Calculated properties

B3LYP-D4/C-PCM with 12 explicit outer waters gives the aqueous [Ti(NH2O)(OH)(H2O)4]²⁺ ion (pentagonal bipyramidal, singlet, ligand bound by 1 O on N and 1 amine N; ligand, in any protonation state: hydroxylamine) a mean bond length from Ti to the ligand's O on N of 1.905 Å, a mean bond length from Ti to the ligand's amine N of 2.064 Å, a mean bond length from Ti to hydroxide of 1.764 Å, a mean bond length from Ti to water of 2.143 Å, a number of hydrogen bonds donated to the outer waters of 9 and a number of hydrogen bonds accepted from the outer waters of 2. optB88-vdW//rev-vdW-DF2 gives the reaction TiCl2* + H* → TiCl* + HCl* on Al-terminated γ-TiAl(110) (remark: the same calculation in rev-vdW-DF2 missed its lab check) an activation barrier from the separately adsorbed reactants of 2.48 eV. r2SCAN+rVV10 predicts that SiCl2 on hydroxylated monoclinic HfO2(-111) with 2.3 terminal and 2.3 bridging OH per nm² (coverage 0.76 per nm², reacted: split into SiCl (on Hf and O) and Cl (on Hf), 1 Si-Cl bond opened) (remark: not checked against measurements; other products may be lower) has a reactive adsorption energy from the gas (negative if exothermic) of -3.16 eV. r2SCAN predicts that an O atom (bonded to 1 In, 1 Ga and 2 Zn at 1.84 to 2.49 Å) in amorphous In-Ga-Zn-O (In:Ga:Zn = 4:2:3) (defect-free quenched configuration #1) (remark: such values missed their lab check; a learned potential made the glass; the sign means little, as η is near 1) has a quadrupole coupling C_Q of ¹⁷O of 2.82 MHz and a field-gradient asymmetry η of 0.90. r2SCAN-D4//ωB97X-D3(BJ) gives gaseous Ta(O)Me (name: methyloxotantalum) (remark: not checked against measurements; lacks the spin-orbit correction) an anion vertical detachment energy of 1.17 eV. PBEsol ΔSCF on r2SCAN+rVV10 geometries gives a C atom (bonded to 2 O and C) of intact adsorbed EtCOOH on Ru(0001)-p(2×2)-O (θ = 1/4, hcp sites) (surface concentration Γ = 0.99 nm⁻²) (remark: its lab check passed, but had no case like this) a core-level C 1s binding energy (from the Fermi level, calibrated to one measured line) of 287.48 eV. HSE06 on r2SCAN geometries predicts that an O atom (bonded to 3 In at 2.08 to 2.18 Å) in a-InGaO (In:Ga = 1:1) (defect-free quenched configuration #1) (remark: such values missed their lab check; a learned potential made the glass) has a quadrupole coupling C_Q of ¹⁷O of 4.68 MHz. ωB97M-V/SMD//B3LYP-D4 with no outer waters predicts that the aqueous half-reaction [PtCl2(OH)3(H2O)]⁻ + 2 H⁺ + 2 e⁻ ⇌ [PtCl2(OH)(H2O)]⁻ + 2 H2O (remark: this method missed its lab check; the method's mean absolute error on like measurements is 0.49 V) has a standard reduction potential vs SHE of 1.18 V. ωB97X-D3(BJ) predicts that the transition state of the gas-phase reaction Hf(CH3O)3Cp + C6H5OH → Hf(OC6H5)(CH3O)2Cp + CH3OH (singlet path; second reactant: a molecular model of a phenolic hydroxyl; surface modeled: an oxidised carbon mask, or a resist) has a Hf-O distance (breaking bond) of 2.17 Å, a Hf-O Mayer bond order (breaking bond) of 0.56, a H-O distance (breaking bond) of 1.20 Å, a H-O Mayer bond order (breaking bond) of 0.47, a Hf-O distance (forming bond) of 2.33 Å and a Hf-O Mayer bond order (forming bond) of 0.39. PBEsol predicts that N atoms randomly occupying interstitial sites in IrAl [Pm-3m, no. 221] (defect-to-lattice-site ratio 6.1:100, DFT site search used to set the initial position) (remark: the interstitials may not be on their most stable site; many interstitials left their starting site; a cell changed shape, which a film might not allow; not fully relaxed) has a density of 13.1 g/cm³ and a volume change from the perfect crystal with as many sites (uncertain by 0.5 points or more) of 4.5 %. PBEsol + Landauer transport gives the asymmetric 45.0° grain boundary (4 -4 1)/(-1 -14 10) (Σ99) in fluorite CoSi2 (remark: the same calculation in r2SCAN missed its lab check on pure metals' clean boundaries) a specific resistance of 2.13 fΩ m², a mean electron reflection probability (incident from the (4 -4 1) grain) of 63.5 %, a mean electron reflection probability (incident from the (-1 -14 10) grain) of 63.2 % and a Landauer conductance per area of 0.2967 ×10¹⁵ S/m². r2SCAN predicts that an In atom (bonded to 5 O; 3.42 Å from the defect) at an O vacancy holding one H (charge -1; as H on metal; the missing O was bonded to 1 In, 1 Ga and 1 Zn; nearest metals In at 1.9 Å, Ga at 2.1 Å, Zn at 2.1 Å, Ga at 2.8 Å and Ga at 3.2 Å) in glassy InGaZnO4 (remark: not checked against measurements; a learned potential made the glass; it may ionize in a larger cell; metals trap two of the electrons, and in HSE06 such forms are almost never as stable as charge +1; without the cell's charged background, about 0.2 eV higher per unit of positive charge; with the core hole its sign may differ) has an initial-state In 1s binding-energy shift (relative to its element's mean in the defect-free film) of -0.09 eV and an initial-state In 1s binding-energy shift (relative to the same atom without the defect) of -0.20 eV. rev-vdW-DF2 gives the reaction HCOOH* → COOH* + H* on Mo(110) precovered with 1.7 PhEt per nm² (1.75 nm² cell, PhEt: ethylbenzene) (remark: this method missed its lab check on clean surfaces' barriers; the barrier may be too high, as the path starts above the reactants' lowest state; the search may have missed a lower arrangement of the layer; any barrier to entering the layer is left out) an energy of the transition state relative to the gas-phase reactant of -1.27 eV. r2SCAN+rVV10 predicts that vacancy-compensated Er-doped Pca2₁ ZrO2, Er on 12.5% of cation sites and vacancies on 3.12% of O sites (cell and ions relaxed to zero stress, single Zr28Er4O62 SQS cell) (remark: not checked against measurements; a more distorted form of the stress-free polar phase is lower) has a mean optical permittivity of 4.87. HSE06 ΔSCF on r2SCAN+rVV10 geometries gives an N atom (bonded to H, C and N; donating an H bond to O) of intact adsorbed 1,2,4-triazole on amorphous Al2O3 with 7.2 OH groups/nm² (surface concentration Γ = 0.90 nm⁻²) (remark: one small patch, and a learned potential made the glass; the surface is metastable, as it has a lower form) a core-level N 1s binding energy (from the vacuum level of the adsorbate-free surface, calibrated to one measured line) of 407.09 eV. ωB97M-V/SMD//B3LYP-D4 predicts that Ge–Te bond cleavage in GeH2(OH)-TeGeH3 (a cluster model of GeTe) by HCl in aqueous solution (microsolvated by 3 additional H2O, c(preassociated etchant) = 1 mol/L, direct path without an adduct) (remark: this method missed its lab check; the change with temperature is unreliable) has a Gibbs energy barrier at 80 °C (largest rise from the reactants or any minimum reached first) of 66.2 kJ/mol and a log10 of the Eyring rate per bond in s⁻¹ (80 °C, 1 mol/L of preassociated etchant) of 3.1.